Calculated properties

β-Si3N4(0001) surface with 6.0 OH/nm² and 6.0 NH/nm², reaction O-H* + AlMe3 → O-AlMe2* + CH4 (first ligand exchange), computational cell spanning 1.50 nm^2 by transition-state theory on HSE06-D3(BJ)//r2SCAN+rVV10 with a CCSD(T) cluster correction (remark: r2SCAN+rVV10 missed its lab check on barriers) => log_10 k(400 °C) for barrier crossing by the adsorbed reactant (k in s⁻¹) 7.4
(010)-oriented β-Ga2O3 with a hydroxylated surface, 5.8 terminal and 5.8 bridge-bonded OH per nm², reaction O-GaCl2* + H2O → O-GaCl(OH)* + HCl (co-reactant's ligand exchange; following O-H* + GaCl3 → O-GaCl2* + HCl; the grafted Ga is bonded to one O and two OH of the surface), 1.37 nm² simulation cell by transition-state theory on ωB97M-V//r2SCAN+rVV10 (remark: r2SCAN+rVV10 missed its lab check on barriers; the barrier may be largely the molecule's release from another site; the saddle may be that of another motion) => base-10 logarithm of the rate constant (s⁻¹) at 400 °C, with the adsorbed state as the initial state 1.8
ZrF4(-111) in the β phase, ligand transfer F* + AlH(CH3)2 → H* + AlF(CH3)2, which hands H to a top Zr atom (originally bonded to 6 F), in-plane supercell area: 1.80 nm2 by transition-state theory on HSE06-D3(BJ)//r2SCAN+rVV10 (remark: r2SCAN+rVV10 missed its lab check on barriers; a higher saddle may lie on the way; a lower path may exist; the products lie above the transition state) => base-10 logarithm of the forward rate constant in s⁻¹ at 150 °C, with the adsorbed state as the initial state 7.1, base-10 logarithm of the forward rate constant in s⁻¹ at 250 °C, with the adsorbed state as the initial state 8.3, base-10 logarithm of the forward rate constant in s⁻¹ at 350 °C, with the adsorbed state as the initial state 9.1
amorphous SiO2 surface with 1.4 free OH/nm², etch step (*O)SiF3 + HF(g) + HF(g) → *OH + HF(g) + SiF4(g) (HF breaking the last Si-O back bond, with a second HF as the proton's relay; once the site has reacted with 2 HF), at the Si atom initially coordinated to three F at 1.56, 1.57 and 1.58 Å and one O at 1.59 Å, breaking the 1.59 Å bond, 1.45 nm² supercell by transition-state theory on HSE06-D3(BJ)//r2SCAN+rVV10 (remark: r2SCAN+rVV10 missed its lab check on barriers; a higher saddle may lie on the way; one patch of a glass that a learned potential made; one site of one small amorphous model; the products lie above the transition state; the surface is metastable, as it has a lower form) => log10 of the forward rate constant (s⁻¹) at 25 °C, starting from the adsorbed reactant -6.2, log10 of the forward rate constant (s⁻¹) at 250 °C, starting from the adsorbed reactant 1.4, log10 of the forward rate constant (s⁻¹) at 600 °C, starting from the adsorbed reactant 5.4
GaF3(01-12) with one added GaF3 unit, ligand transfer F* + Hacac → acac* + HF, which hands acac to the added Ga atom (originally bonded to 6 F), in-plane supercell area: 2.01 nm2 by transition-state theory on r2SCAN+rVV10 (remark: this method missed its lab check on barriers; a bond has opened before the start, over an unknown barrier; a higher saddle may lie on the way; the barrier may be largely the molecule's release from another site; the products lie above the transition state) => base-10 logarithm of the forward rate constant in s⁻¹ at 150 °C, with the adsorbed state as the initial state -4.2, base-10 logarithm of the forward rate constant in s⁻¹ at 250 °C, with the adsorbed state as the initial state -1.0, base-10 logarithm of the forward rate constant in s⁻¹ at 350 °C, with the adsorbed state as the initial state 1.3
otherwise clean (001) surface of GaAs in the β2(2×4) structure, reaction AsH2C(CH3)3(g) + CH3* → AsHC(CH3)3* + CH4(g) (exchange with a surface group; the molecule's H atom bonds to the surface group's C atom, and the rest of the molecule stays on the surface) at a surface Ga atom at the trench's edge, H bonded to a neighbouring As, A = 2.55 nm² per cell by transition-state theory on HSE06-D3(BJ)//r2SCAN+rVV10 (remark: not checked against measurements) => base-10 logarithm of the rate constant (s⁻¹) at 400 °C, with the adsorbed state as the initial state 1.0, base-10 logarithm of the rate constant (s⁻¹) at 550 °C, with the adsorbed state as the initial state 3.1, base-10 logarithm of the rate constant (s⁻¹) at 700 °C, with the adsorbed state as the initial state 4.5
otherwise clean Si(001)-2×1, reaction F* + H* → HF(g) (recombinative desorption) at facing atoms of two dimer rows (Si-F and Si-H), 2.36 nm² cell by transition-state theory on HSE06-D3(BJ)//r2SCAN+rVV10 (remark: r2SCAN+rVV10 missed its lab check on barriers; a state with two lone dangling bonds may have a lower, spin-polarized form) => log10 of k in 1/s for the activated step at a temperature of 400 °C -8.0, log10 of k in 1/s for the activated step at a temperature of 600 °C -3.0, log10 of k in 1/s for the activated step at a temperature of 800 °C 0.1, log10 of k in 1/s for the activated step at a temperature of 1000 °C 2.3
H-terminated Si0.5Ge0.5(100)-(2×1) with one H per dimer atom, etch step (*GeH)(*Si)2Si(OH) + H2O(g) + H2O(g) → (*GeH)(*Si)Si(OH)2 + *SiH + H2O(g) (H2O breaking the Si-Si back bond, with a second H2O as the proton's relay), reactant geometry at Si: r(Si–O) = 1.66, r(Si–Si) = 2.35 and 2.36, r(Si–Ge) = 2.47 Å, scissile bond 2.36 Å, A_cell = 1.22 nm² by transition-state theory on r2SCAN+rVV10 (remark: this method missed its lab check on barriers; one random arrangement of the alloy) => log10 of the forward rate constant (s⁻¹) at 25 °C, starting from the adsorbed reactant -12.7, log10 of the forward rate constant (s⁻¹) at 250 °C, starting from the adsorbed reactant -2.6, log10 of the forward rate constant (s⁻¹) at 600 °C, starting from the adsorbed reactant 2.7
4H-polytype SiC(0001) carrying one OH on every surface Si atom, reaction O-H* + ZnEt2 → O-ZnEt* + C2H6 (first ligand exchange), computational cell spanning 0.98 nm^2 by transition-state theory on HSE06-D3(BJ)//r2SCAN+rVV10 (remark: r2SCAN+rVV10 missed its lab check on barriers; on the hexagonally stacked one of this polytype's two terraces) => log_10 k(100 °C) for barrier crossing by the adsorbed reactant (k in s⁻¹) 6.1, log_10 k(200 °C) for barrier crossing by the adsorbed reactant (k in s⁻¹) 7.4, log_10 k(300 °C) for barrier crossing by the adsorbed reactant (k in s⁻¹) 8.3, log_10 k(400 °C) for barrier crossing by the adsorbed reactant (k in s⁻¹) 8.8
zinc-blende ZnS(110), with one H2S for each top Zn, a third of them split into SH and H, reaction S-H* + WF6 → S-WF5* + HF (first ligand exchange), 1.22 nm² cell by transition-state theory on HSE06-D3(BJ)//r2SCAN+rVV10 (remark: r2SCAN+rVV10 missed its lab check on barriers; the reference surface relaxed to a lower form) => base-10 logarithm of the rate constant (s⁻¹) at 300 °C, with the adsorbed state as the initial state 4.8, base-10 logarithm of the rate constant (s⁻¹) at 400 °C, with the adsorbed state as the initial state 6.0
otherwise clean GaN(10-10) surface, reaction OH* + H* → O* + H2(g) (elimination from an adsorbed fragment; the group's H leaves with the other site's H, and its O atom bonds to that site) at two bonded surface atoms (Ga-OH and N-H), 1.32 nm² simulation cell by transition-state theory on RPBE//r2SCAN+rVV10 (remark: not checked against measurements) => log10 of k in 1/s for the activated step at a temperature of 700 °C -10.4, log10 of k in 1/s for the activated step at a temperature of 900 °C -6.4, log10 of k in 1/s for the activated step at a temperature of 1100 °C -3.7
TiN(100) surface without adsorbates, reaction TiCl4 → TiCl3* + Cl* (dissociative adsorption), 1.16 nm² simulation cell by transition-state theory on r2SCAN+rVV10 (remark: this method missed its lab check on barriers; a structure isn't fully relaxed) => base-10 logarithm of the rate constant (s⁻¹) at 100 °C, with the adsorbed state as the initial state -3.5, base-10 logarithm of the rate constant (s⁻¹) at 200 °C, with the adsorbed state as the initial state 0.1, base-10 logarithm of the rate constant (s⁻¹) at 300 °C, with the adsorbed state as the initial state 2.5, base-10 logarithm of the rate constant (s⁻¹) at 400 °C, with the adsorbed state as the initial state 4.1
clean AlN (10-10), reaction Ga(C2H5)3(g) → Ga(C2H5)2* + C2H5* (dissociative adsorption; Ga(C2H5)2 goes to the N atom and C2H5 to the Al atom) at two top atoms that face each other across a trough (bare Al and bare N), 1.23 nm² simulation cell by transition-state theory on ωB97M-V//r2SCAN+rVV10 (remark: r2SCAN+rVV10 missed its lab check on barriers; a higher saddle may lie on the way) => base-10 logarithm of the rate constant (s⁻¹) at 1100 °C, with the adsorbed state as the initial state 11.0, base-10 logarithm of the rate constant (s⁻¹) at 1350 °C, with the adsorbed state as the initial state 11.3, base-10 logarithm of the rate constant (s⁻¹) at 1600 °C, with the adsorbed state as the initial state 11.6
Ge(001)-(2×1):H surface, apart from the reacting sites, reaction SnH2* → Sn* + H2(g) (elimination from an adsorbed fragment; the group's H leaves with one of its own H atoms) bridging neighbouring atoms of two dimers in one row (Ge and Ge), 2.56 nm² simulation cell by transition-state theory on HSE06-D3(BJ)//r2SCAN+rVV10 with a ωB97M-V cluster correction (remark: not checked against measurements) => log10 of k in 1/s for the activated step at a temperature of 300 °C -2.3, log10 of k in 1/s for the activated step at a temperature of 400 °C 0.1, log10 of k in 1/s for the activated step at a temperature of 500 °C 1.8
bare MgO(100), ligand transfer O* + MoF6 → O-MoF5* + F*, which hands F to a top Mg atom (originally bonded to 5 O), 1.41 nm² cell by transition-state theory on HSE06-D3(BJ)//r2SCAN+rVV10 (remark: not checked against measurements; a higher saddle may lie on the way; a lower path may exist; the path was followed in a higher electronic state) => base-10 logarithm of the forward rate constant in s⁻¹ at 150 °C, with the adsorbed state as the initial state -4.9, base-10 logarithm of the forward rate constant in s⁻¹ at 250 °C, with the adsorbed state as the initial state -1.2, base-10 logarithm of the forward rate constant in s⁻¹ at 350 °C, with the adsorbed state as the initial state 1.3
bixbyite In2O3(111) with a bridging hydroxyl coverage of 3.4 OH/nm², reaction O-H* + AlCl3 → O-AlCl2* + HCl (first ligand exchange), 1.78 nm² simulation cell by transition-state theory on HSE06-D3(BJ)//r2SCAN+rVV10 (remark: r2SCAN+rVV10 missed its lab check on barriers; the products lie above the transition state; the saddle may be that of another motion) => base-10 logarithm of the rate constant (s⁻¹) at 100 °C, with the adsorbed state as the initial state -0.7, base-10 logarithm of the rate constant (s⁻¹) at 200 °C, with the adsorbed state as the initial state 2.2, base-10 logarithm of the rate constant (s⁻¹) at 300 °C, with the adsorbed state as the initial state 4.1, base-10 logarithm of the rate constant (s⁻¹) at 400 °C, with the adsorbed state as the initial state 5.4
hydroxylated hexagonal La2O3(0001) with a surface OH concentration of 10.0 × 10¹⁴ cm⁻², reaction OH* + phenol → OPh* + H2O (surface group's replacement), 1.20 nm² simulation cell by transition-state theory on HSE06-D3(BJ)//r2SCAN+rVV10 (remark: not checked against measurements; a barrierless path may exist; a higher saddle may lie on the way; the product isn't quite the equation's; the products lie above the transition state; the saddle covers only a later part of the step) => log10 of the rate constant in s⁻¹ from an intermediate at 100 °C 11.4, log10 of the rate constant in s⁻¹ from an intermediate at 200 °C 11.6, log10 of the rate constant in s⁻¹ from an intermediate at 300 °C 11.7, log10 of the rate constant in s⁻¹ from an intermediate at 400 °C 11.7
bare Cu(111), reaction MoF6 → MoF5* + F* (dissociative adsorption), 0.88 nm² cell by transition-state theory on r2SCAN+rVV10 (remark: this method missed its lab check on barriers; a higher saddle may lie on the way; its electronic state is in doubt; the path was followed in a higher electronic state) => base-10 logarithm of the rate constant (s⁻¹) at 100 °C, with the adsorbed state as the initial state 0.2, base-10 logarithm of the rate constant (s⁻¹) at 200 °C, with the adsorbed state as the initial state 2.7, base-10 logarithm of the rate constant (s⁻¹) at 300 °C, with the adsorbed state as the initial state 4.4, base-10 logarithm of the rate constant (s⁻¹) at 400 °C, with the adsorbed state as the initial state 5.5
Mo(110) with 0.9 I per nm² on its terrace, etch step *MoI + *I → MoI2(g) (the Mo is an adatom, and takes I from the terrace), 1.12 nm² cell by transition-state theory on RPBE//r2SCAN+rVV10 (remark: not checked against measurements; a higher saddle may lie on the way; the products lie above the transition state) => log10 of the rate constant of the barrier-crossing step at 25 °C, with k in s⁻¹ 7.5, log10 of the rate constant of the barrier-crossing step at 250 °C, with k in s⁻¹ 9.7, log10 of the rate constant of the barrier-crossing step at 600 °C, with k in s⁻¹ 10.8
bare InP(110), reaction Zn(C2H5)2(g) → ZnC2H5* + C2H5* (dissociative adsorption; ZnC2H5 goes to the P atom and C2H5 to the In atom) at two top atoms that face each other across a trough (bare In and bare P), computational cell spanning 1.47 nm^2 by transition-state theory on r2SCAN+rVV10 (remark: this method missed its lab check on barriers) => log_10 k(400 °C) for barrier crossing by the adsorbed reactant (k in s⁻¹) 11.4, log_10 k(550 °C) for barrier crossing by the adsorbed reactant (k in s⁻¹) 11.8, log_10 k(700 °C) for barrier crossing by the adsorbed reactant (k in s⁻¹) 12.0
hydroxylated α-Al2O3(0001), with 15.3 bridging OH per nm², reaction O-H* + YCp3 → O-Y(C5H5)2* + CpH (first ligand exchange), 1.37 nm² cell by transition-state theory on HSE06-D3(BJ)//r2SCAN+rVV10 (remark: r2SCAN+rVV10 missed its lab check on barriers) => log_10 k(100 °C) for barrier crossing by the adsorbed reactant (k in s⁻¹) -0.4, log_10 k(200 °C) for barrier crossing by the adsorbed reactant (k in s⁻¹) 2.4, log_10 k(300 °C) for barrier crossing by the adsorbed reactant (k in s⁻¹) 4.2, log_10 k(400 °C) for barrier crossing by the adsorbed reactant (k in s⁻¹) 5.4
(110) surface of RuAl with 1.0 terrace Br per nm², etch step *RuBr + *Br → RuBr2(g) (the Ru is an adatom, and takes Br from the terrace), in-plane supercell area: 1.00 nm2 by transition-state theory on rev-vdW-DF2//r2SCAN+rVV10 (remark: not checked against measurements; a higher saddle may lie on the way; its electronic state is in doubt; r2SCAN+rVV10's magnetism here may be an artefact; the products lie above the transition state) => log10 of the rate constant of the barrier-crossing step at 25 °C, with k in s⁻¹ 2.0, log10 of the rate constant of the barrier-crossing step at 250 °C, with k in s⁻¹ 6.4, log10 of the rate constant of the barrier-crossing step at 600 °C, with k in s⁻¹ 8.7
W(110) at a terrace loading of 0.9 F/nm², etch step *WO + *F → WOF(g) (the W is an adatom, and takes F from the terrace), in-plane supercell area: 1.13 nm2 by transition-state theory on r2SCAN+rVV10 (remark: not checked against measurements; a higher saddle may lie on the way; the products lie above the transition state; the saddle may be that of another motion) => log10 of the rate constant of the barrier-crossing step at 25 °C, with k in s⁻¹ 7.7, log10 of the rate constant of the barrier-crossing step at 250 °C, with k in s⁻¹ 9.9, log10 of the rate constant of the barrier-crossing step at 600 °C, with k in s⁻¹ 11.0
Ta(110) at a terrace loading of 3.3 F/nm², etch step *TaOF + *F → TaOF2(g) (the Ta is an adatom, and takes F from the terrace), in-plane supercell area: 1.23 nm2 by transition-state theory on rev-vdW-DF2//r2SCAN+rVV10 (remark: not checked against measurements; its electronic state is in doubt; the products lie above the transition state) => log10 of the rate constant of the barrier-crossing step at 25 °C, with k in s⁻¹ -1.9, log10 of the rate constant of the barrier-crossing step at 250 °C, with k in s⁻¹ 4.4, log10 of the rate constant of the barrier-crossing step at 600 °C, with k in s⁻¹ 7.8